First-principles data

When the point defect Al<sub>Sn</sub> (site 1 of 2) in trigonal Sn<sub>2</sub>TiZr<sub>2</sub>Se<sub>10</sub> (space group #156) (1 in 6) is calculated with HSE06+D3(BJ), the computed largest gap near E<sub>F</sub> is 0.394 eV and the computed energy gap between occupied and unoccupied states is 0.000 eV.